DFT results

LAK on r²SCAN geometries run on underdense amorphous InGaZnO4 of density 4.75 g/cm³, Zn atom (bonded to 4 O at 1.92 to 2.05 Å), quenched structure 2, no defects (remark: such values missed their lab check; a learned potential made the glass) finished: quadrupole coupling C_Q of ⁶⁷Zn = 19.2 MHz